Formula & Case & Theory & Remark & Energy of the transition state less that on the clean surface, both relative to the gas [eV] \\
\hline
reaction Ru(acac)2(CO)2* + O* → Ru(CH3C(O)CHC(CH2)O)(acac)(CO)2* + OH* on Ru(0001) precovered with 7.5 O per nm² & 1.59 nm² cell, acac: acetylacetonate & RPBE//rev-vdW-DF2 & the clean surface's cell may differ in width & 2.10 \\
breakdown of Ir(CH$_{2}$CHCH$_{2}$)$_{3}$* into Ir(CH$_{2}$CHCH$_{2}$)$_{2}$* and CH$_{2}$CHCH$_{2}$* on an Ir(111) surface carrying a preadsorbed O layer of 7.4 atoms per nm² & 1.61 nm² cell & optB88-vdW//rev-vdW-DF2 & the same calculation in rev-vdW-DF2 missed its lab check on clean surfaces' barriers; it binds differently on the clean surface; the clean surface's value is doubtful & 0.06 \\